Calculated properties

Within PBEsol (partly with r2SCAN force constants) + T-matrix and Boltzmann transport, a tungsten dopant on a gallium site in AsGa (charge state +1, 2 unpaired electrons, free-carrier scattering neglected) (remark: the same calculation in r2SCAN missed its lab check on dopants that give free carriers; the defect's scattering is probably a little low; leaves out scattering by the defect's spin or reorientation) is found to have a critical defect concentration for a 10% drop in κ_L at 300 K of 9.9e+18 cm⁻³ and a critical defect concentration for a 50% drop in κ_L at 300 K of 1.7e+20 cm⁻³.
Within r2SCAN, an oxygen–lanthanum divacancy in hexagonal La2O3 [P-3m1] (most stable geometry for each charge state) (remark: the pair may not be bound; not checked against measurements) is found to have a lowest of the three principal elastic dipole components, charge -3, Fermi level pinned to the VBM (positive = lattice dilation) of 6.7 eV, a middle of the three eigenvalues of the elastic dipole P, charge state q = -3, Fermi level pinned at the VBM, P > 0 for expansion of 16.5 eV and a P_max(q = -3, E_F = E_VBM), largest eigenvalue of the elastic dipole tensor (positive = expansion) of 18.6 eV.
Within PBEsol on rescaled r2SCAN geometries, the F–vacancy complex in Ir [Fm-3m] (F adjacent to 9 Ir, relative to the vacancy-free host and F2 gas) (remark: not checked against measurements) is found to have a solution energy without ZPE correction of 2.03 eV and a ΔE_sol (with r2SCAN ZPE correction) of 2.04 eV.
the gas-phase dissociative electron attachment e⁻ + ClF4 → ClF3 + F⁻ was studied in ωB97M-V//ωB97X-D3(BJ) (remark: not checked against measurements), where its thermochemical threshold at 0 K equals -2.81 eV.
gaseous HfCl4(C2H4) (name: tetrachloro(ethylene)hafnium) was studied in ωB97X-D3(BJ), where its ∠(Cl–Hf–Cl)_max equals 118 °.
An arsenic dopant on a gallium site in GaSb (μ_i = μ_i(pure element) for every species) was studied in rev-vdW-DF2 with HSE06 band edges (remark: an unsure finite-size correction; not checked against measurements), where its formation energy for E_F in the middle of the band gap equals 1.53 eV and its favoured charge state with the Fermi energy at the middle of the band gap equals 0.00 e.
A surface Rh atom (bonded to H and 9 Rh; level with the adsorbate-free surface's top heavy atom; one of 2 alike) beside reacted B2H6 (split into B2H5 (on Rh) and H (on Rh)) on adsorbate-free Rh(111) (θ = 1.01 nm⁻²) was studied in PBEsol ΔSCF on r2SCAN+rVV10 geometries (remark: its lab check passed, but had no case like this; other products may be lower), where its Rh 3d5/2 binding energy (referenced to the Fermi level, calibrated to one measured line) equals 306.79 eV and its Rh 3d5/2 core-level shift with respect to the substrate line equals -0.43 eV.
the gas-phase reaction Hf(CH3O)3Cp + Si(OH)(CH3)(OSiH3)2 → Hf(OSi(CH3)(OSiH3)2)(CH3O)3 + CpH (second reactant: a molecular model of a silanol beside a methyl; surface modeled: a low-k organosilicate) was studied in PW6B95-D3(BJ)//ωB97X-D3(BJ) (remark: not checked against measurements), where its enthalpy change from reactants to products at 298 K equals -23.5 kJ/mol.
Within HSE06 (partly with r2SCAN force constants) + T-matrix and Boltzmann transport, an iron interstitial defect in 4H-CSi (4H polytype, -2 charge state, defect concentration 1×10²⁰ cm⁻³, free-carrier scattering neglected, directionally averaged) (remark: the same calculation in r2SCAN missed its lab check on dopants that give free carriers; the defect's scattering is probably a little low; from a small supercell, whose images affect the defect strongly) is found to have a lattice thermal conductivity (LTC) at T = 200 K of 344 W/m·K, a lattice thermal conductivity (LTC) at T = 400 K of 152 W/m·K and a lattice thermal conductivity (LTC) at T = 600 K of 104 W/m·K.
an isolated slab with 4 metal-atom layers built from bulk ferroelectric Pca21 HfO2 in the (111) orientation (bare slab, polar direction along c) was studied in r2SCAN+rVV10 (remark: this method missed its lab check), where its deviation of the cation interplanar spacing d_1,2 from its bulk value (planes indexed from the surface with positive polarization charge) equals 0.2 %, its deviation of the cation interplanar spacing d_2,3 from its bulk value (planes indexed from the surface with positive polarization charge) equals 0.6 % and its deviation of the cation interplanar spacing d_3,4 from its bulk value (planes indexed from the surface with positive polarization charge) equals 0.1 %.
A pair made of a fluorine dopant on a nitrogen site and an arsenic dopant on a nitrogen site in GaN (most stable geometry for each charge state) was studied in DD-r2SCAN (remark: not checked against measurements), where its algebraically smallest eigenvalue of P_ij, the elastic dipole tensor, in the 0 charge state (positive if the crystal expands) equals 17.4 eV, its P_2 (q = 0), elastic dipole tensor eigenvalue with P_1 ≤ P_2 ≤ P_3 (positive for expansion) equals 31.3 eV and its largest principal value of the elastic dipole tensor in charge state 0 (positive for lattice expansion) equals 37.5 eV.
Within r2SCAN on r2SCAN+rVV10 geometries, a C atom (bonded to 2 H, N and C; one of 6 alike) of gaseous (tert-butylimido)tris(diethylamido)tantalum (Ta(NtBu)(NEt2)3) (molecule in isolation) is found to have a Bader effective charge of carbon in the ground state of 0.40 e, a Bader charge on core-ionised C, counting the hole's positive charge of -0.72 e and a highest minus lowest initial-state C 1s core-level shift (CLS) among like atoms of 0.40 eV.